Calculated properties

HSE06 hybrid DFT run on Ra2MnBr6 in P21/c finished: sizes of the largest moments within atomic spheres (Mn) = 4.54 μB
r2SCAN meta-GGA run on YbPb in P4/mmm finished: permittivity at 633 nm (ε1) = -8.9, permittivity at 633 nm (ε2) = 12
r2SCAN+rVV10 run on CaZnBi2 in I4/mmm (remark: metallic, and in good metals electrons carry most of the heat) finished: bulk over shear modulus = 2.10, longitudinal sound speed = 2.92 km/s, transverse sound speed = 1.58 km/s, mean sound speed = 1.76 km/s, Debye temperature = 175 K, minimum lattice thermal conductivity = 0.37 W/(m K)
r2SCAN+rVV10 run on lithium chlorite (LiClO2) in P4_2/ncm finished: distance to the next valence band = 0.00 eV
r2SCAN meta-GGA run on Y6Pt2Sn in Immm finished: mean Bader charge (Y) = 1.24 e, mean Bader charge (Pt) = -2.58 e, mean Bader charge (Sn) = -2.25 e
r2SCAN meta-GGA run on Ca2CuAl7 in P-4m2 finished: interband ε2 (3 eV) = 18, interband ε2 (5 eV) = 4.5
r2SCAN meta-GGA run on La5AuSi2 in I4/mcm finished: mean Bader basin volume (La) = 27.2 Å³, mean Bader basin volume (Au) = 38.5 Å³, mean Bader basin volume (Si) = 28.6 Å³
r2SCAN meta-GGA run on Sc2SbS in R-3m finished: unscreened plasma energy of free electrons = 3.86 eV, least unscreened plasma energy over polarisations = 3.03 eV, lowest plasmon = 17.38 eV, sunlight absorbed by an opaque piece = 55 %, daylight through a 10 nm film = 37 %, width of hyperbolic range = 0.08 eV
r2SCAN meta-GGA run on Ni2RhSb in I-4m2 finished: absorption of a small sphere in water (400 to 700 nm) = 20 μm²/μm³, absorption of a small sphere in water (700 to 1350 nm) = 4.7 μm²/μm³
r2SCAN meta-GGA run on Ru2Rh in C2/m, 99Ru Mössbauer resonance finished: mean isomer shift against Ru metal = -0.01 mm/s
r2SCAN+U+rVV10 run on Pb2Mn3O8 in C2/m finished: electrons per atom (filled shells, Pb 6s) = 1.8, band centre from the valence band top (filled shells, Pb 6s) = -5.66 eV, electrons per atom (filled shells, Pb 6p) = 0.9, band centre from the valence band top (filled shells, Pb 6p) = -3.52 eV, electrons per atom (filled shells, Mn 3d) = 4.8, band centre from the valence band top (filled shells, Mn 3d) = -4.40 eV
r2SCAN+rVV10 run on γ-palladium chloride finished: elastic constant (C46) = -0.3 GPa